BEEF-vdW gives Mn3SnC (space group Cmcm) a magnetization M of 1.35 μB per atom. In the lab, Mn3SnC (perovskite, Pm-3m) shows a saturation moment per atom of 0.42 μB (ferromagnetic, per Mn atom).
r2SCAN gives the (010) surface of Fe2Co2Al7 (space group C2/m) (11.1 Å film) (remark: doubtful) a surface energy per unit area of 2.07 J/m^2.
r2SCAN gives a substitutional zinc impurity at the indium site (ZnIn) in MnInCu2Se4 (space group I-42m) (site fraction 1/4) a substitution energy of 0.43 eV.
TM gives P substituting for Se in rock-salt SnSe (space group Fm-3m) (1 in 16) (remark: doubtful: it includes the strain energy of another functional's geometry) a substitution energy of 0.94 eV.